Simulation summary

Formula; Symmetry; Theory; Result
Co1 Ga3 Ti12; Pmm2, #25; r²SCAN; "average Bader volume per Ti atom 13.7 Å^3; average Bader volume per Co atom 21.6 Å^3; average Bader volume per Ga atom 23.0 Å^3"
VRuRhPt; Pmmm; r²SCAN; "DOS(EF) (with SOC) 0.49 per eV per atom; atomization energy per atom with SOC 5.69 eV per atom"
Cl6 Na3 Np1; R-3, #148; r2SCAN+U; V/N 27.9 Å³/atom
Cr1 Cs4 S4; P42/nmc, #137; r2SCAN+rVV10 shifted to the HSE06 gap; "long-wavelength index of refraction 1.98; high-frequency dielectric constant ε∞ 3.93; index of refraction at 589 nm 2.12; optical birefringence (λ → ∞) 0.022; optical birefringence at 589 nm 0.046; lowest photon energy with direct absorption coefficient α_dir ≥ 1 μm⁻¹ 2.58 eV"